Calculated properties

We ran r²SCAN+rVV10//rev-vdW-DF2 on an adlayer of cod on Si-terminated PtSi(011) (axes b < a < c) (1.58 nm² cell, cod: 1,5-cyclooctadiene) (remark: not checked against measurements; may be too high, as it was run without spin) and found that its average E_ads at 0.6 adsorbates/nm², negative for exothermic adsorption is -2.28 eV, its average E_ads at 1.9 adsorbates/nm², negative for exothermic adsorption is -2.30 eV, its average E_ads at 2.5 adsorbates/nm², negative for exothermic adsorption is -2.32 eV and its average E_ads at 3.2 adsorbates/nm², negative for exothermic adsorption is -1.90 eV.